Calculated properties

Formula, Space group, System, Method, "Static permittivity, as AMSET was given it", Polar phonon's effective energy [meV]
Be2Sn2As3P, "C2, #5", -, phonons at Γ and the response to a field (r2SCAN), 12.9, 31
half-Heusler ZrCoBi, -, -, phonons at Γ and the response to a field (r2SCAN), 28.2, 33
Cu4MgNb2Te8, C222, "temperature: 600, bands: hse06, carriers: holes, doping: 19", phonons at Γ and the response to a field (r2SCAN), 8.2, 21
KBaYMoO6, F-43m, "temperature: 900, bands: hse06, carriers: electrons, doping: 19", phonons at Γ and the response to a field (r2SCAN), 45.8, 69
BiSbTe2Se2, Cm, "temperature: 600, bands: hse06, carriers: electrons, doping: 19", phonons at Γ and the response to a field (r2SCAN+rVV10), 95.7, 15
Cu3TaTe4 (copper tantalum telluride), "P-42m, #111", "temperature: 600, bands: hse06, carriers: holes, doping: 19", phonons at Γ and the response to a field (r2SCAN+rVV10), 13.4, 7
HgAl2GeAs4, "I-42m, #121", "temperature: 600, bands: hse06, carriers: electrons, doping: 19", phonons at Γ and the response to a field (r2SCAN), 14.7, 24
HgIn2Te4, R3, "temperature: 600, bands: hse06, carriers: holes, doping: 19", phonons at Γ and the response to a field (r2SCAN+rVV10), 12.7, 13
Ba4In2Te2Se5, P4/mbm, -, phonons at Γ and the response to a field (r2SCAN+rVV10), 13.5, 19
LaOSe, "I4_1/acd, #142", "temperature: 900, bands: hse06, carriers: electrons, doping: 19", phonons at Γ and the response to a field (r2SCAN), 17.3, 38
Ag2ZnSiTe4, "I-42m, #121", "temperature: 600, bands: hse06, carriers: electrons, doping: 19", phonons at Γ and the response to a field (r2SCAN+rVV10), 11.9, 21
pyrite-type CdSe2, "Pa-3, #205", -, phonons at Γ and the response to a field (r2SCAN+rVV10), 15.5, 18